First-principles data

formula	symmetry	functional	long-wavelength transverse optical (TO) phonon frequency [1/cm]	experimental value
LiI	Fm-3m	PBE+D3	166	zone-centre TO phonon = 144 cm⁻¹ (NaCl structure)